Computed values

Crystal; Space group; Functional; Remark; Energy of formation [eV per atom]
Ge9C; Imm2; r2SCAN+D3(BJ); doubtful: it includes the strain energy of another functional's geometry; 0.2
potassium iododichloride (KICl2); C2/c; SevenNet-l3i5 (machine-learned potential); -; -1.2
Mg4ZnGa; P4/mmm; PET-OMat-S (machine-learned potential); -; -0.1
strontium digermanide (SrGe2); Pnma; DFT (r2SCAN); -; -0.6
Fe2Co4SiGe3; Pmm2; MACE-MPA-0 (machine-learned potential); -; -0.2
LaSeCl; Pnma; hybrid DFT (HSE06); -; -2.4
CuAg3Al4O8; R-3m; hybrid DFT (HSE06); -; -2.1
TaV3Ga2C2; P3m1; SevenNet-0 (machine-learned potential); -; -0.5